HSE06 hybrid DFT run on YPdGa2 (space group Cmcm), neutral Y on the Pd site (Y_Pd), cell size N_atoms = 32 finished: density of states within about 0.4 eV of the Fermi level = 0.340 states/eV per atom
r2SCAN meta-GGA run on Nb3VGa2C2 (space group P3m1), Al substituting for Ga (next to 6 Ga, 3 Nb and 3 V), 1 in 8 finished: lattice constant a = 3.086 Å, lattice constant c = 13.41 Å, mean distance from the doped site to its 12 nearest neighbours = 2.934 Å, change in volume per atom = 0.121 %
PET-OMat-S (machine-learned potential) run on La6CuSe5 (space group C2/m) finished: shear modulus (Hill average) = 25.72 GPa, Young's modulus (Hill average) = 67.59 GPa, Poisson's ratio (Hill average) = 0.314, longitudinal speed of sound in a polycrystal = 3.884 km/s, transverse speed of sound in a polycrystal = 2.022 km/s, elastic Debye temperature = 220.7 K
r2SCAN meta-GGA run on ZrTi3NbN5 (space group R3m), neutral Nb-on-Zr antisite, 40-atom cell (remark: doubtful: the cells may differ in a second way, such as a distortion that only some of them made, so their differences needn't come from the stated change) finished: density of states within about 0.4 eV of the Fermi level = 0.396 states/eV per atom
DFT (PBEsol) run on (110) FeCo5 surface (space group P4/mmm), thickness t = 5.2 Å finished: surface energy = 3.0 J/m2
r2SCAN+rVV10 run on Nb3Si2 (space group P4/mbm), Fe substituting for Nb (4-fold site), 8.33% Fe finished: density of states within about 0.4 eV of the Fermi level = 0.479 states/eV per atom, spin polarisation near the Fermi level = -14.89 %, net spin moment of the cell = 3.104 μB, largest spin moment on one atom = 2.966 μB
PET-OMat-S (machine-learned potential) run on perovskite-type TbRh3B, neutral Tb-site vacancy (V_Tb), 35-atom supercell, elemental reference states finished: formation energy = 6.1 eV
DFT (PBEsol) run on Ga2Al4As5Sb (space group R3), Zn substituting for Ga (next to 4 As), 1 in 8 finished: substitution energy = 0.7 eV
PET-OMat-S (machine-learned potential) run on Co4Pd8NiPt3 (space group R3m) finished: formation energy = 0.0 eV/atom
r2SCAN meta-GGA run on (110) CuAl4 surface (space group I4/mmm), thickness t = 6.0 Å (remark: doubtful) finished: density of states within about 0.2 eV of the Fermi level = 0.420 states/eV per atom
HISS run on GaAl4PSb4 (space group Imm2), (100) surface, 6.4 Å film finished: calculated smallest direct gap = 1.035 eV
DFT (PBEsol) run on In3As2Sb (space group P-3m1), neutral In on the As site (In_As), 24-atom supercell, elemental reference states finished: formation energy = 0.5 eV
HISS run on (110) Hf2CrRh surface (space group P4/mmm), thickness t = 6.8 Å finished: density of states within about 0.2 eV of the Fermi level = 0.480 states/eV per atom, spin polarisation near the Fermi level = -36.81 %, largest spin moment on one atom = 3.903 μB
r2SCAN+D4 run on Ga6P4AsSb (space group Pm), Te atom occupying an As lattice site (Te_As), on 1 of 4 sublattice sites (remark: doubtful) finished: substitution energy = 1.4 eV
DFT (PBEsol) run on (101) RhAu4 surface (space group I4/m), thickness t = 10.2 Å finished: surface energy = 1.5 J/m2
DFT (PBEsol) run on W4B3 (space group C2/m) finished: volume = 11 Å³/atom
DFT-LDA run on Cd3SnSe4 (space group P4/mmm), neutral Se on the Cd site (Se_Cd) (site 1 of 2), cell size N_atoms = 32 finished: density of states within about 0.4 eV of the Fermi level = 0.155 states/eV per atom
DFT-LDA run on (100) U2Ni2In surface (space group P4/mbm), thickness t = 11.2 Å (remark: doubtful) finished: work function = 3.6 eV
BEEF-vdW run on Pd6AuIn8 (space group R-3) finished: density of states within about 0.4 eV of the Fermi level = 0.360 states/eV per atom
HSEsol run on La5Sn3Br (space group P6_3/mcm) finished: density of states within about 0.4 eV of the Fermi level = 0.661 states/eV per atom
MACE-MPA-0 (machine-learned potential) run on Ag2GaGeTe4 (space group I-4), Al atom occupying a Ga lattice site (Al_Ga), on 1 of 4 sublattice sites finished: substitution energy = -0.3 eV
AM05 run on Co3Si (space group P6_3/mmc) finished: density of states within about 0.4 eV of the Fermi level = 1.386 states/eV per atom
HISS run on K2PdTe2 (space group Immm) finished: calculated band gap = 1.1 eV
DFT (PBEsol) run on LuAgTe2 (space group P-3m1), Se atom occupying a Te lattice site (Se_Te), on 1 of 18 sublattice sites finished: substitution energy = -0.6 eV
r2SCAN meta-GGA run on Co2Pd3Pt5Cu6 (space group P1) finished: formation energy = -0.1 eV/atom
rev-vdW-DF2 run on In2TeSe (space group P6_3mc), sheet, 2-layer-thick film finished: hole mass (harmonic mean over directions) = 1.735 m_e
r2SCAN meta-GGA run on (101) Ti2Te surface (space group I4/mmm), thickness t = 13.0 Å finished: density of states within about 0.2 eV of the Fermi level = 1.189 states/eV per atom
PET-MAD-S 1.6 (machine-learned potential) run on Ca3Pt4Ga4 (space group I-42m), neutral Ca-site vacancy (V_Ca) (site 2 of 2), 33-atom supercell, elemental reference states finished: formation energy = 2.4 eV
r2SCAN-L run on RuWNiCuAl4 (space group Fmm2) (remark: doubtful: it includes the strain energy of another functional's geometry) finished: energy of mixing from Ru2NiCuAl4 and W2NiCuAl4 in the Pmmm structure = 24.93 meV/atom
r2SCAN+D3(BJ) run on Bi8TeSe3S2 (space group Pm) finished: energy of mixing from Bi4Se2S and Bi4Te2S in the R-3m structure = 1.757 meV/atom
HISS run on WMo2Ru5 (space group Fmm2) finished: density of states within about 0.4 eV of the Fermi level = 0.505 states/eV per atom
r2SCAN meta-GGA run on niobium hemicarbide (space group P-3m1) finished: volume = 14 Å³/atom